Computed values

r²SCAN with spin–orbit coupling predicts that Ba2SrIn2As4 [C2/m] (remark: The undoped crystal's own electrons and holes change the coefficient by 10 μV/K or more up to 10¹⁸ per cm³ at 600 K and up to 10¹⁹ at 900 K, and the second set's often at heavier doping and lower temperature too. Those values, of which some even have their sign reversed, hang on the gap, and on giving electrons and holes the same relaxation time. r2SCAN usually makes a gap too narrow. HSE06 gives these bands a gap of 0.73 eV) has an undoped Seebeck coefficient at 300 K of -322 μV/K, an undoped Seebeck coefficient at 600 K of -183 μV/K and an undoped Seebeck coefficient at 900 K of -139 μV/K.

r²SCAN with spin–orbit coupling predicts that AgCuIn2Se4 [I-4] (remark: The undoped crystal's own electrons and holes change the coefficient by 10 μV/K or more up to 10¹⁸ per cm³ at 300 K, up to 10¹⁹ at 600 K and up to 10²⁰ at 900 K, and the second set's often at heavier doping and lower temperature too. Those values, of which some even have their sign reversed, hang on the gap, and on giving electrons and holes the same relaxation time. r2SCAN usually makes a gap too narrow. HSE06 gives these bands a gap of 0.77 eV) has a Seebeck coefficient along a at zero doping and T = 300 K of -170 μV/K, a Seebeck coefficient along a at zero doping and T = 600 K of -108 μV/K, a Seebeck coefficient along a at zero doping and T = 900 K of -88 μV/K, a S_c (undoped, 300 K) of -161 μV/K, a S_c (undoped, 600 K) of -101 μV/K and a S_c (undoped, 900 K) of -81 μV/K.

r²SCAN with spin–orbit coupling predicts that Bi2GeS4 [R-3m] (remark: The undoped crystal's own electrons and holes change the coefficient by 10 μV/K or more up to 10¹⁸ per cm³ at 600 K and up to 10¹⁹ at 900 K, and the second set's often at heavier doping and lower temperature too. Those values hang on the gap, and on giving electrons and holes the same relaxation time. r2SCAN usually makes a gap too narrow. HSE06 gives these bands a gap of 0.73 eV) has a Seebeck coefficient along a at zero doping and T = 300 K of -361 μV/K, a Seebeck coefficient along a at zero doping and T = 600 K of -143 μV/K, a Seebeck coefficient along a at zero doping and T = 900 K of -84 μV/K, a S_c (undoped, 300 K) of 732 μV/K, a S_c (undoped, 600 K) of 557 μV/K and a S_c (undoped, 900 K) of 469 μV/K.

r²SCAN with spin–orbit coupling predicts that rock-salt LaP [Fm-3m] (remark: The undoped crystal's own electrons and holes change the coefficient by 10 μV/K or more up to 10¹⁹ per cm³ at 300 K, up to 10²⁰ at 600 K and up to 10²⁰ at 900 K, and the second set's often at heavier doping and lower temperature too. Those values, of which some even have their sign reversed, hang on the gap, and on giving electrons and holes the same relaxation time. r2SCAN usually makes a gap too narrow. HSE06 gives these bands a gap of 0.07 eV) has an undoped Seebeck coefficient at 300 K of -111 μV/K, an undoped Seebeck coefficient at 600 K of -66 μV/K and an undoped Seebeck coefficient at 900 K of -35 μV/K.